Formula & Space group & Functional & Result \\
\hline
SmZn3As4 & R3m & r²SCAN & formation energy from the elements -0.55 eV atom⁻¹ \\
Al$_{2}$CrSe$_{4}$ & P4$_{2}$/mnm & HSE & theoretical E$_{g}$^dir 3.00 eV \\